First-principles data

When a tin-on-silicon substitution in zinc-blende Ge0.5Si0.5 (chemical potentials referenced to the elemental phases) is calculated with HSE06 (remark: not checked against measurements), the formation energy ΔEf with the Fermi level at the center of the bandgap is 0.40 eV, the stable charge state q at midgap EF is 0.00 e and the defect formation energy of the 0 charge state for EF at the valence band edge is 0.40 eV. When an iridium-on-yttrium substitution in bixbyite Y2O3 (Wyckoff site 8a, coordination number 6 with O ligands, mean distance 2.28 Å, each chemical potential equal to the energy per atom of the pure element) is calculated with r2SCAN with HSE06 band edges (remark: not checked against measurements), the formation energy ΔEf with the Fermi level at the center of the bandgap is 9.09 eV and the stable charge state q at midgap EF is 0.00 e. We ran rev-vdW-DF2 with HSE06 band edges on an antimony-on-gallium substitution in ordered Ga0.125Al0.875N [Cm] (ordered alloy, chemical potentials referenced to the elemental phases) (remark: an unsure finite-size correction; not checked against measurements) and found that its formation energy ΔEf with the Fermi level at the center of the bandgap is 4.42 eV and its stable charge state q at midgap EF is 2 e. We ran HSE06 on a ruthenium-on-germanium substitution in ordered Ge0.25Si0.75 [P-4m2] (ordered alloy, chemical potentials referenced to the elemental phases) (remark: a hybrid suits this metal reservoir poorly; not checked against measurements) and found that its formation energy ΔEf with the Fermi level at the center of the bandgap is 0.80 eV, its stable charge state q at midgap EF is 0.00 e and its defect formation energy of the 0 charge state for EF at the valence band edge is 0.80 eV. When a lanthanum-on-silicon substitution in beta-Si3N4 (chemical potentials referenced to the elemental phases) is calculated with rev-vdW-DF2 with HSE06 band edges (remark: not converged with the cell's size; not checked against measurements), the formation energy ΔEf with the Fermi level at the center of the bandgap is 3.22 eV and the stable charge state q at midgap EF is -1 e. We ran rev-vdW-DF2 with HSE06 band edges on a lithium-on-indium substitution in zinc-blende InAs [F-43m] (chemical potentials referenced to the elemental phases) (remark: not checked against measurements) and found that its formation energy ΔEf with the Fermi level at the center of the bandgap is 0.92 eV and its stable charge state q at midgap EF is -2 e. We ran HSE06 on interstitial H in Ta3N5 [Cmcm] (with the pure elements as reservoirs) (remark: a lower state may be missing; not checked against measurements) and found that its formation energy ΔEf with the Fermi level at the center of the bandgap is -0.55 eV, its stable charge state q at midgap EF is 1 e and its defect formation energy of the +1 charge state for EF at the valence band edge is -1.68 eV. We ran HSE06 on a potassium-on-zinc substitution in ZnInGaO4 [R3m] (chemical potentials referenced to the elemental phases) (remark: a lower state may be missing; not checked against measurements) and found that its formation energy ΔEf with the Fermi level at the center of the bandgap is 3.23 eV, its stable charge state q at midgap EF is -1 e, its defect formation energy of the +1 charge state for EF at the valence band edge is 4.02 eV, its defect formation energy of the 0 charge state for EF at the valence band edge is 4.04 eV and its defect formation energy of the -1 charge state for EF at the valence band edge is 4.75 eV. When an arsenic-on-selenium substitution in γ-InSe [R3m] (Wyckoff site 3a, coordination number 3 with In ligands, mean distance 2.65 Å, each chemical potential equal to the energy per atom of the pure element) is calculated with r2SCAN+rVV10 with HSE06 band edges (remark: not checked against measurements), the formation energy ΔEf with the Fermi level at the center of the bandgap is 1.41 eV and the stable charge state q at midgap EF is -1 e. When Cu on Sb's site in rhombohedral Sb2Te3 [R-3m] (with the pure elements as reservoirs) is calculated with HSE06 (remark: an unsure finite-size correction; not checked against measurements), the formation energy ΔEf with the Fermi level at the center of the bandgap is -0.38 eV, the stable charge state q at midgap EF is -2 e and the defect formation energy of the -2 charge state for EF at the valence band edge is 0.05 eV. We ran rev-vdW-DF2 with HSE06 band edges on interstitial Si in monoclinic As2Se3 [P21/c] (with the pure elements as reservoirs) (remark: a lower state may be missing; not checked against measurements) and found that its formation energy ΔEf with the Fermi level at the center of the bandgap is 0.53 eV and its stable charge state q at midgap EF is 0.00 e. When arsenic at an interstitial site in alpha-quartz SiO2 [P3_221] (chemical potentials referenced to the elemental phases) is calculated with r2SCAN with HSE06 band edges (remark: a lower state may be missing; not checked against measurements), the formation energy ΔEf with the Fermi level at the center of the bandgap is 5.13 eV and the stable charge state q at midgap EF is 0.00 e. When a magnesium-on-gallium substitution in CuAu-ordered Ga0.5Al0.5As [P-4m2] (ordered alloy, chemical potentials referenced to the elemental phases) is calculated with rev-vdW-DF2 with HSE06 band edges (remark: not checked against measurements), the formation energy ΔEf with the Fermi level at the center of the bandgap is -0.08 eV and the stable charge state q at midgap EF is -1 e. When a hydrogen-on-selenium substitution in sphalerite ZnSe (chemical potentials referenced to the elemental phases) is calculated with rev-vdW-DF2 with HSE06 band edges (remark: not checked against measurements), the formation energy ΔEf with the Fermi level at the center of the bandgap is 2.78 eV and the stable charge state q at midgap EF is 1 e. We ran rev-vdW-DF2 with HSE06 band edges on a sulfur-on-selenium substitution in wurtzite CdSe [P6_3mc] (chemical potentials referenced to the elemental phases) (remark: not checked against measurements) and found that its formation energy ΔEf with the Fermi level at the center of the bandgap is -0.17 eV and its stable charge state q at midgap EF is 0.00 e. We ran HSE06 on H on C's site in 4H-SiC [P63mc] (on the 2a site with 4 Si neighbours at a mean 1.89 Å, with the pure elements as reservoirs) (remark: not checked against measurements) and found that its formation energy ΔEf with the Fermi level at the center of the bandgap is 4.52 eV, its stable charge state q at midgap EF is 1 e, its defect formation energy of the +3 charge state for EF at the valence band edge is 1.26 eV, its defect formation energy of the +1 charge state for EF at the valence band edge is 2.95 eV, its defect formation energy of the 0 charge state for EF at the valence band edge is 4.93 eV and its defect formation energy of the -1 charge state for EF at the valence band edge is 7.54 eV. We ran HSE06 on a hydrogen-on-oxygen substitution in rutile SnO2 [P4_2/mnm] (chemical potentials referenced to the elemental phases) (remark: not checked against measurements) and found that its formation energy ΔEf with the Fermi level at the center of the bandgap is 2.51 eV, its stable charge state q at midgap EF is 1 e and its defect formation energy of the +1 charge state for EF at the valence band edge is 1.08 eV. When a vanadium-on-molybdenum substitution in 2H-MoS2 [P6_3/mmc] (chemical potentials referenced to the elemental phases) is calculated with rev-vdW-DF2 with HSE06 band edges (remark: not checked against measurements), the formation energy ΔEf with the Fermi level at the center of the bandgap is -0.49 eV and the stable charge state q at midgap EF is -1 e. When Sn on Se's site in cristobalite-like GeSe2 [I-42d] (with the pure elements as reservoirs) is calculated with HSE06 (remark: not checked against measurements), the formation energy ΔEf with the Fermi level at the center of the bandgap is 1.27 eV, the stable charge state q at midgap EF is 0.00 e, the defect formation energy of the +2 charge state for EF at the valence band edge is -0.07 eV, the defect formation energy of the 0 charge state for EF at the valence band edge is 1.27 eV and the defect formation energy of the -2 charge state for EF at the valence band edge is 4.98 eV. We ran r2SCAN with HSE06 band edges on interstitial Ti in ScAl7N8 [Cm] (an ordered alloy, with the pure elements as reservoirs) (remark: a lower state may be missing; not checked against measurements) and found that its formation energy ΔEf with the Fermi level at the center of the bandgap is 3.72 eV and its stable charge state q at midgap EF is 2 e. We ran r2SCAN with HSE06 band edges on chromium at an interstitial site in diamond cubic Si (chemical potentials referenced to the elemental phases) (remark: a lower state may be missing) and found that its formation energy ΔEf with the Fermi level at the center of the bandgap is 1.61 eV and its stable charge state q at midgap EF is 1 e. When Sb on Nb's site in ferroelectric LiNbO3 [R3c] (with the pure elements as reservoirs) is calculated with rev-vdW-DF2 with HSE06 band edges (remark: not checked against measurements), the formation energy ΔEf with the Fermi level at the center of the bandgap is 5.00 eV and the stable charge state q at midgap EF is 0.00 e. When interstitial N in zinc-blende AlAs [F-43m] (with the pure elements as reservoirs) is calculated with rev-vdW-DF2 with HSE06 band edges (remark: a lower state may be missing; not checked against measurements), the formation energy ΔEf with the Fermi level at the center of the bandgap is 1.81 eV and the stable charge state q at midgap EF is 0.00 e. When a tantalum-on-hafnium substitution in monoclinic HfO2 [P2_1/c] (chemical potentials referenced to the elemental phases) is calculated with HSE06 (remark: a hybrid suits this metal reservoir poorly; not checked against measurements), the formation energy ΔEf with the Fermi level at the center of the bandgap is 1.65 eV, the stable charge state q at midgap EF is 1 e, the defect formation energy of the +1 charge state for EF at the valence band edge is -1.19 eV, the defect formation energy of the 0 charge state for EF at the valence band edge is 3.37 eV and the defect formation energy of the -1 charge state for EF at the valence band edge is 8.55 eV.